First-principles data

Formula & Space group & Case & Theory & Result & lab value \\
\hline
rhombohedral Sr4La4Al6WSiO24 & R3 & - & HSE06 & frequency of the strongest Raman line in HSE06 931 cm⁻¹; scattering efficiency of the strongest Raman line above 50 cm⁻¹ in HSE06 203.5 10⁻⁹ per cm and steradian; scattering efficiency of all the Raman lines above 50 cm⁻¹, longitudinal ones aside, in HSE06 394.5 10⁻⁹ per cm and steradian; share of the strongest Raman line in the spectrum's area, in HSE06 52 %; highest vibration at Γ, without the longitudinal shift, in HSE06 931 cm⁻¹ & - \\
trigonal Ag2GaAlO4 & P-3m1 & - & PBEsol, with the gap widened to HSE06's & electronic permittivity with the gap widened to HSE06's 5.2; static permittivity with the gap widened to HSE06's 10.1 & - \\
triclinic AgAuAs2Te2 & P-1 & - & r²SCAN+rVV10 & shear modulus 20 GPa; Young's modulus 50 GPa & - \\
tetragonal BaLaO2 & I4_1/amd & - & r²SCAN & shear modulus 48 GPa; Young's modulus 125 GPa & - \\
rhombohedral BeAl2Ta2O9 & R-3c & - & r²SCAN & density 7.02 g/cm³; energy above competing phases 58 meV/atom; cohesive energy 6.87 eV/atom & - \\
tetragonal HgF2 (mercuric fluoride) & P4_2/mnm & - & r²SCAN & density 7.91 g/cm³; cohesive energy 2.30 eV/atom & HgF2 (Fm-3m): cohesive energy 2.25 eV per atom (heats of formation) \\
orthorhombic K2(NO3)(N3) & Pmn2_1 & - & r²SCAN+rVV10 & shear modulus 17 GPa; Young's modulus 42 GPa & - \\
tetragonal TaW3N & P4/nmm & spin-orbit: if heavy & the Boltzmann equation for a metal (r²SCAN, scaled by Ziman's formula, with PBEsol's spin-orbit correction) & phonon-limited resistivity at 77 K by Ziman's formula 2.42 μΩ cm & - \\
(10-10) hexagonal W3B2C2 surface & P6_3/mmc & - & r²SCAN & work function 4.81 eV & - \\
Si11As4 & C2/m & - & r²SCAN & density 3.08 g/cm³; energy above competing phases 30 meV/atom; cohesive energy 4.22 eV/atom & - \\
monoclinic CsGa6Sb7 & P2_1 & - & HSE06 & calculated least direct gap 1.14 eV & - \\
orthorhombic Sc2Se3 (scandium(III) selenide) & Fddd & temperature: 900, bands: hse06, carriers: electrons, doping: 19 & phonons at Γ and the response to a field (r²SCAN) & static permittivity, as AMSET was given it 21.3; polar phonon's effective energy 35 meV & - \\
cubic LiTiIrSi & F-43m & - & r²SCAN & formation energy -0.92 eV per atom & - \\
β-beryllium chloride & - & - & HSE06 & calculated least direct gap 7.65 eV & - \\
Mg5PdSi & P4/mmm & (100) surface & r²SCAN & surface energy 0.85 J/m² & - \\
Ga3Al & Pm-3m & - & r²SCAN & spin polarisation of the current, negative for the minority spin 0.00 %; lowest plasma frequency of any direction 12.13 eV; highest plasma frequency of any direction 12.13 eV; resistivity times mean free path 5.7 10⁻¹⁶ Ω m²; resistivity times mean free path, along the best axis 5.7 10⁻¹⁶ Ω m²; resistivity times mean free path, along the worst axis 5.7 10⁻¹⁶ Ω m² & - \\
LiPo4Te3 & P4/nmm & - & r²SCAN & least plasma energy over polarisations 0.67 eV; ratio of the second-greatest to the greatest of the three principal plasma energies 1; share of sunlight that a flat surface absorbs 14 %; transmittance of daylight through a film 10 nm thick 27 %; plasmonic quality −ε1/ε2 at 633 nm 1.91; reflectance at 633 nm 91 % & - \\
Y2Ag7O2Br7Cl2 & I4/mmm & - & r²SCAN & formation energy -1.31 eV per atom & - \\
orthorhombic NaSiB6 & Cmcm & - & r²SCAN+rVV10 & density 2.56 g/cm³; energy above competing phases 65 meV/atom; cohesive energy 5.51 eV/atom & - \\
rhombohedral TlNdTe2 & R-3m & temperature: 300 & Boltzmann equation in PET-OMat, on a structure that the potential relaxed and DFT didn't & mean lattice thermal conductivity at 300 K by the Boltzmann equation in a learned potential 0.70 W/(m K); lattice thermal conductivity in its best direction at 300 K by the Boltzmann equation in a learned potential 0.75 W/(m K); lattice thermal conductivity in its worst direction at 300 K by the Boltzmann equation in a learned potential 0.60 W/(m K); ratio of the best direction's lattice thermal conductivity to the worst's at 300 K by the Boltzmann equation in a learned potential 1.25; mean lattice thermal conductivity with one isotope of each element at 300 K by the Boltzmann equation in a learned potential 0.70 W/(m K); mean width of the phonons, as a share of their frequency, at 300 K by the Boltzmann equation in a learned potential 5.20 % & - \\
tetragonal BaSrF4 & I4_1/amd & - & r²SCAN & bulk modulus 67 GPa & - \\
trigonal Mg11SnAs8 & P-3m1 & - & r²SCAN+rVV10 & shear modulus 28 GPa; Young's modulus 73 GPa & - \\
(015) orthorhombic Bi4O4I3Cl surface & Amm2 & - & r²SCAN+rVV10 & surface energy 0.35 J/m² & - \\
monoclinic Sb4O5F2 & P2_1/c & - & r²SCAN+D4 & bulk modulus 23 GPa & - \\